{"formula": "BMoW", "sg": "P4/mbm", "xc": "BLYP", "volume [Å³/atom]": 12.8}
{"formula": "orthorhombic Sr2Ge", "sg": "Pnma", "xc": "MS2", "calculated smallest direct gap [eV]": 0.554}
{"formula": "Mg2O3Zn", "sg": "P21/m", "xc": "LDA", "hole mass (harmonic mean over directions) [m_e]": 1.320}
{"formula": "PtS6SnW", "sg": "P3m1", "xc": "HSE", "calculated band gap [eV]": 0.00}
{"formula": "InMo6Si", "sg": "P4/mmm", "xc": "MS0", "volume [Å³/atom]": 15.6}
{"formula": "AsBiK6", "sg": "P-6m2", "xc": "GGA-PBEsol", "elastic constant C44 [GPa]": 4.54, "Poisson's ratio (Hill average)": 0.296, "longitudinal speed of sound in a polycrystal [km/s]": 2.794, "transverse speed of sound in a polycrystal [km/s]": 1.505, "elastic Debye temperature [K]": 145.8}
{"formula": "CaPPd", "sg": "P63/mmc", "case": "(10-10) in-plane biaxial strain of +2%, no out-of-plane cell relaxation", "xc": "GGA-PBEsol", "density of states within about 0.2 eV of the Fermi level [states/eV per atom]": 0.617, "energy relative to the unstrained cell [meV/atom]": 8.862, "mean in-plane stress, positive in tension [GPa]": 3.515}
{"formula": "Hf2Se3", "sg": "C2/m", "xc": "LDA", "volume [Å³/atom]": 21.0}